First-principles data

With scalar-relativistic r2SCAN, we obtain for an isolated neutral Lu–Pt atom pair (lowest electronic state found, relative to the separate atoms) (remark: not checked against measurements) a V(r = 1 Å) of 275.5 eV.
Calculations on the aqueous conversion of [Fe(NH3)3(H2O)3]²⁺ (octahedral, quintet) to [Fe(NH3)3(H2O)2]²⁺ (trigonal bipyramidal, quintet) (balanced by liquid water) with ωB97M-V/SMD//B3LYP-D4 with no outer waters (remark: not checked against measurements) yield a standard ΔG at 25 °C of 10.1 kJ mol⁻¹.
With binary-encounter-Bethe (BEB) theory on Hartree-Fock orbitals with an ωB97M-V threshold, we obtain for gaseous Nb(NEt2) (name: (diethylamido)niobium) (remark: not checked against measurements; Hartree-Fock's electronic state may differ from DFT's) a total electron-impact ionization cross section at 50 eV of 18.6 Å², a total electron-impact ionization cross section at 70 eV of 19.3 Å², a total electron-impact ionization cross section at 100 eV of 18.5 Å², a total electron-impact ionization cross section at 200 eV of 14.5 Å², a total electron-impact ionization cross section at 500 eV of 8.40 Å² and a total electron-impact ionization cross section at 1000 eV of 5.07 Å².
With r2SCAN ΔSCF on r2SCAN+rVV10 geometries, we obtain for a C atom (in CH3Al; bonded to 3 H and Al) of reacted AlHMe2 (split into CH4Al (on O and Ru) and CH3 (on Ru)) on O(2×2)/Ru(0001) surface with hcp-site O at 1/4 ML coverage (coverage 0.99 per nm²) (remark: not checked against measurements; other products may be lower; the hole is probably overscreened in this small cell) a core-level C 1s binding-energy shift (relative to C bonded to 3 H and Al in gaseous AlHMe2, after adding the adsorbate-free surface's work function) of -0.72 eV and a final-state (screening) part of the C 1s shift (relative to C bonded to 3 H and Al in gaseous AlHMe2, after adding the adsorbate-free surface's work function) of -1.76 eV.
With ωB97X-D3(BJ), we obtain for the first-order saddle point on the gas-phase protolysis pathway from BCl$_3$ + CH$_3$CH(CH$_3$)OH to BCl$_2$OCH(CH$_3$)$_2$ + HCl (singlet path) a forming H–Cl bond length of 1.56 Å and a Mayer bond order between the bond-forming H and Cl atoms of 0.54.
With ωB97X-D3(BJ), we obtain for gaseous SiO⁻ (doublet, anion of: silicon monoxide) (remark: more diffuse functions might bind the anion more) a vibrational zero-point energy of 0.069 eV and a vibrational wavenumber in the harmonic approximation of 1113 cm⁻¹.
Calculations on a nitrogen-on-aluminum antisite defect in 2H-AlN (net spin 1 μB at charge -1 and 2 μB at charge -2) with HISS + one-dimensional multiphonon theory with HSE06 coupling (remark: the carrier changes its orbital on the way; one vibration describes it poorly; from an extrapolated curve; such values missed their lab check badly, and real capture can be far faster) yield an electron capture cross section by direct multiphonon emission at 300 K for the defect in charge state -1 of 1.6e-20 cm².
Calculations on the exchange of a solute Cr atom with a neighboring Cu vacancy in Cu (Fm$\bar{3}$m) (2.53 Å jump with fractional vector 0, 0.5, 0.5) with r2SCAN + a wind-force scattering model (remark: this method missed its lab check) yield a wind effective valence times resistivity, K, with the current parallel to the atomic jump (negative sign for a wind force along the electron flow) of -130 μΩ-cm.